DFT results

When one Si atom replacing C in the vicinity of the SiO$_2$/4H-SiC(11$\bar{2}$0) interface (in 4H-SiC, d = 2.0 Å from interface 1, site CN = 4 (Si)) is calculated with HSE06 (remark: one site in one model; includes a wider rearrangement of the stack; this method missed its lab check; includes rebonding), the E$_{vert}$(+1 → 0) − E$_V$ in 4H-SiC is 1.92 eV, the lattice relaxation energy following the vertical +1 → 0 transition is 1.19 eV, the E$_{vert}$(0 → +1) − E$_V$ in 4H-SiC is -0.07 eV, the lattice relaxation energy following the vertical 0 → +1 transition is 0.80 eV and the 1D configuration coordinate offset ΔQ, charge states +1/0 is 9.8 amu^½ Å.